{"formula": "magnesium iron tantalum oxide (Mg2FeTa2O8)", "sg": "C2/c, No. 15", "xc": "r2SCAN+U", "magnetization [T]": 0.32}
{"formula": "bismuth copper fluoride (Bi2CuF12)", "sg": "P-1, No. 2", "xc": "r2SCAN+rVV10", "magnetization [T]": 0.059}
{"formula": "Cs2NaGdBr6", "sg": "Fm-3m", "xc": "r2SCAN+rVV10", "magnetization [T]": 0.23}
{"formula": "CuHO4P", "sg": "R-3, No. 148", "xc": "r2SCAN+U", "magnetization [T]": 0.047}
{"formula": "NiAu2ScO6", "sg": "C2/c", "xc": "r2SCAN+U", "magnetization [T]": 0.094, "Fermi-level spin polarization [%]": 100}
{"formula": "nickel aluminum arsenide (Ni6AlAs)", "sg": "P4/mmm, No. 123", "xc": "DFT-r2SCAN", "magnetization [T]": 0.048, "Fermi-level spin polarization [%]": -41}
{"formula": "NpMo2O6", "sg": "P42/mnm", "xc": "r2SCAN+U", "magnetization [T]": 0.71}
{"formula": "sodium lithium protactinium selenide (NaLi4Pa3Se8)", "sg": "R-3m, No. 166", "xc": "DFT-r2SCAN", "magnetization [T]": 0.12, "Fermi-level spin polarization [%]": 100}
{"formula": "strontium bismuth magnesium oxide (Sr2BiMgO6)", "sg": "P2_1/c, No. 14", "xc": "DFT-r2SCAN", "magnetization [T]": 0.086, "Fermi-level spin polarization [%]": -100}
{"formula": "MgMn4Cr2O12", "sg": "C2", "xc": "r2SCAN+U+rVV10", "magnetization [T]": 1.03}
{"formula": "CsScVI6", "sg": "P312", "xc": "r2SCAN+U+rVV10", "magnetization [T]": 0.086}
{"formula": "CsLiPuO3", "sg": "P21/m", "xc": "r2SCAN+U", "magnetization [T]": 0.43}
{"formula": "strontium protactinium oxide (Sr3PaO6)", "sg": "R-3, No. 148", "xc": "DFT-r2SCAN", "magnetization [T]": 0.065, "Fermi-level spin polarization [%]": -100}
{"formula": "iron silicide (Fe13Si2)", "sg": "P-1, No. 2", "xc": "DFT-r2SCAN", "magnetization [T]": 2.20, "Fermi-level spin polarization [%]": -21}
{"formula": "V4WFe5", "sg": "P4/mmm", "xc": "DFT-r2SCAN", "magnetization [T]": 0.50, "Fermi-level spin polarization [%]": 34}
{"formula": "Zr-Ti-Pd-In compound ZrTiPdIn", "sg": "P4mm, No. 99", "xc": "DFT-r2SCAN", "magnetization [T]": 0.12, "Fermi-level spin polarization [%]": -9}
{"formula": "Sc-Zn-Sn compound Sc6ZnSn2", "sg": "P-62m, No. 189", "xc": "DFT-r2SCAN", "magnetization [T]": 0.26, "Fermi-level spin polarization [%]": 60}
{"formula": "Gd-Rh-In compound GdRhIn2", "sg": "Cmcm, No. 63", "xc": "DFT-r2SCAN", "magnetization [T]": 0.99, "Fermi-level spin polarization [%]": 16}
{"formula": "rubidium manganese chloride (Rb3MnCl6)", "sg": "P2_1/c, No. 14", "xc": "r2SCAN+U+rVV10", "magnetization [T]": 0.15}
{"formula": "CdIrCl6", "sg": "C2", "xc": "r2SCAN+rVV10", "magnetization [T]": 0.060, "Fermi-level spin polarization [%]": -98}
{"formula": "Rb3EuSi2O7", "sg": "P63/mmc", "xc": "DFT-r2SCAN", "magnetization [T]": 0.32}
{"formula": "Ba-Sr-Ni compound BaSr3Ni2", "sg": "C2/m, No. 12", "xc": "r2SCAN+rVV10", "magnetization [T]": 0.005, "Fermi-level spin polarization [%]": 1}
{"formula": "Y-Mn-Pt compound Y2MnPt9", "sg": "P4/mmm, No. 123", "xc": "DFT-r2SCAN", "magnetization [T]": 0.29, "Fermi-level spin polarization [%]": 6}
{"formula": "BaEuKO6W", "sg": "F-43m, No. 216", "xc": "DFT-r2SCAN", "magnetization [T]": 0.47}